## C in place of Si close to the boundary between the SiO2 film and the 4H-SiC(1-100) substrate, 1.3 Å into the 4H-SiC from interface 2, at a site bonded to 3 C + 1 O
HISS results
remark: one site in one model; shallow levels aren't counted
favored charge state with the Fermi energy at the 4H-SiC VBM: 1 e
stable defect charge in the n-type limit (EF = E_CBM) of 4H-SiC: 0.00 e